Simulation summary

GGA-PBEsol predicts that WTi2VO8 in C222, no. 21 has a longest distance from V to its first shell of neighbours of 2.006 Å. GGA-PBE predicts that ZrSiC2 in P3m1, no. 156 has a formation energy of 0.0 eV per atom. MACE-MPA-0+D3(BJ) (machine-learned potential) predicts that InGa3Te4 in P3m1 (+2% biaxial strain in the (0001) plane) has an energy relative to the unstrained cell of 6.054 meV/atom and a mean in-plane stress, positive in tension of 1.528 GPa. DFT-LDA gives Ba2ZrTiO6 in P4/mmm a density of 6.403 g/cm³, a mean distance to the nearest neighbour of 2.158 Å, a lattice constant a of 5.704 Å, a lattice constant c of 4.063 Å and a mean distance from the Ti site to its 6 nearest neighbours of 1.982 Å.